DFT results

crystal; case; theory; remark; maximum attractive force on the departing Br atom [eV/Å]; Br rise at F_max [Å]; polar emission angle as the Br comes clear of the surface [°]; lateral translational energy of Br upon detachment from the surface [eV]; kinetic energy in the slab upon escape of the bromine atom [eV]; maximum displacement magnitude among slab atoms when the Br recoil has just cleared the surface [Å]
OH-covered amorphous HfO2 (6.7 nm⁻²) whose OH was then replaced by Br at 3.3 nm⁻²; recoil ejection of Br from the surface, kick along the outward normal to the Br atom, which has 2 Br-Hf bonds to the surface and lies 2.00 Å below the highest atom, 1.19 nm² cell at 0 K, one trajectory after a recoil of 6.526 eV; r²SCAN molecular dynamics; a learned potential made the glass; 2.13; 0.68; 7; 0.03; 0.20; 0.65